Q: What does r2SCAN+U+rVV10 shifted to the HSE06 gap give for VK2Cl6 (Immm, #71)?
A: The refractive index in the long-wavelength limit is 1.92, the high-frequency relative permittivity is 3.70, the index of refraction at 589 nm is 2.05, the birefringence in the long-wavelength limit is 0.068, the Δn(589 nm) is 0.097 and the direct optical absorption onset E_onset at 1 μm⁻¹ is 2.67 eV.

Task: estimate the r2SCAN+rVV10 shifted to the HSE06 gap result for AlCuCOCl4 (P-1, #2).
Answer: refractive index in the long-wavelength limit 1.68, high-frequency relative permittivity 2.81, index of refraction at 589 nm 1.70, birefringence in the long-wavelength limit 0.113, Δn(589 nm) 0.123 and Abbe number (νd) 40

Task: estimate the r2SCAN+U shifted to the HSE06 gap result for NpCoCd2O6 (P21/c, #14).
Answer: refractive index in the long-wavelength limit 2.31, high-frequency relative permittivity 5.32, index of refraction at 589 nm 2.43, birefringence in the long-wavelength limit 0.048, Δn(589 nm) 0.052 and Abbe number (νd) 12

Task: estimate the r2SCAN+rVV10 shifted to the HSE06 gap result for PaAcPb2S6 (R3, #146).
Answer: refractive index in the long-wavelength limit 2.57, high-frequency relative permittivity 6.58, index of refraction at 589 nm 2.76, birefringence in the long-wavelength limit 0.075, Δn(589 nm) 0.089 and Abbe number (νd) 9.9

Task: estimate the r2SCAN shifted to the HSE06 gap result for OsK2O2Cl4 (I4/mmm, #139).
Answer: refractive index in the long-wavelength limit 1.87, high-frequency relative permittivity 3.49, index of refraction at 589 nm 1.93, birefringence in the long-wavelength limit 0.227, Δn(589 nm) 0.273 and Abbe number (νd) 20
Measurements on OsK2O2Cl4 (I4/mmm) find a refractive index of 1.665 (tetragonal, single crystal, at 589.3 nm, along c).

Q: What does r2SCAN shifted to the HSE06 gap give for K2Tl4O7 (P-31m)?
A: The refractive index in the long-wavelength limit is 2.29, the high-frequency relative permittivity is 5.23, the index of refraction at 589 nm is 2.45, the birefringence in the long-wavelength limit is 0.113, the Δn(589 nm) is 0.239 and the direct optical absorption onset E_onset at 1 μm⁻¹ is 1.38 eV.

Task: estimate the r2SCAN+U shifted to the HSE06 gap result for TiNpMnO6 (P-31c, #163).
Answer: refractive index in the long-wavelength limit 2.37, high-frequency relative permittivity 5.62, index of refraction at 589 nm 2.54, birefringence in the long-wavelength limit 0.302, Δn(589 nm) 0.362 and Abbe number (νd) 7.4

Task: estimate the r2SCAN+U shifted to the HSE06 gap result for UCs2Br2F4 (Immm, #71).
Answer: refractive index in the long-wavelength limit 1.58, high-frequency relative permittivity 2.51, index of refraction at 589 nm 1.60, birefringence in the long-wavelength limit 0.054, Δn(589 nm) 0.061 and Abbe number (νd) 48

Task: estimate the r2SCAN shifted to the HSE06 gap result for Bi2RaF12 (P1, #1).
Answer: refractive index in the long-wavelength limit 1.55, high-frequency relative permittivity 2.40, index of refraction at 589 nm 1.57, birefringence in the long-wavelength limit 0.024, Δn(589 nm) 0.026 and Abbe number (νd) 39

Task: estimate the r2SCAN shifted to the HSE06 gap result for Ca4ZrTi3Si4O20 (P-1).
Answer: refractive index in the long-wavelength limit 1.91, high-frequency relative permittivity 3.64, index of refraction at 589 nm 1.95, birefringence in the long-wavelength limit 0.137, Δn(589 nm) 0.158 and Abbe number (νd) 30

Q: What does r2SCAN shifted to the HSE06 gap give for RhZnTlF6 (Imma, #74)?
A: The refractive index in the long-wavelength limit is 1.70, the high-frequency relative permittivity is 2.88, the index of refraction at 589 nm is 1.73, the birefringence in the long-wavelength limit is 0.057, the Δn(589 nm) is 0.078 and the Abbe number (νd) is 30.

Q: What does r2SCAN shifted to the HSE06 gap give for NbNaO3 (Pmc21, #26)?
A: The refractive index in the long-wavelength limit is 2.14, the high-frequency relative permittivity is 4.59, the index of refraction at 589 nm is 2.22, the birefringence in the long-wavelength limit is 0.069, the Δn(589 nm) is 0.084 and the Abbe number (νd) is 21.

Task: estimate the r2SCAN+U shifted to the HSE06 gap result for CH3CeO7S (P43, #78).
Answer: refractive index in the long-wavelength limit 1.61, high-frequency relative permittivity 2.59, index of refraction at 589 nm 1.62, birefringence in the long-wavelength limit 0.019, Δn(589 nm) 0.020 and Abbe number (νd) 78

Task: estimate the r2SCAN+rVV10 shifted to the HSE06 gap result for NbK3O2S2 (Fmm2, #42).
Answer: refractive index in the long-wavelength limit 1.87, high-frequency relative permittivity 3.48, index of refraction at 589 nm 1.93, birefringence in the long-wavelength limit 0.133, Δn(589 nm) 0.174 and Abbe number (νd) 20

Q: What does r2SCAN+rVV10 shifted to the HSE06 gap give for CsBrF (I4/mmm, #139)?
A: The refractive index in the long-wavelength limit is 1.77, the high-frequency relative permittivity is 3.13, the index of refraction at 589 nm is 1.83, the birefringence in the long-wavelength limit is 0.553, the Δn(589 nm) is 0.661 and the direct optical absorption onset E_onset at 1 μm⁻¹ is 4.22 eV.

Q: What does r2SCAN+U shifted to the HSE06 gap give for NaFeSe2O6 (Pnma, #62)?
A: The refractive index in the long-wavelength limit is 1.95, the high-frequency relative permittivity is 3.79, the index of refraction at 589 nm is 2.02, the birefringence in the long-wavelength limit is 0.126, the Δn(589 nm) is 0.144 and the Abbe number (νd) is 17.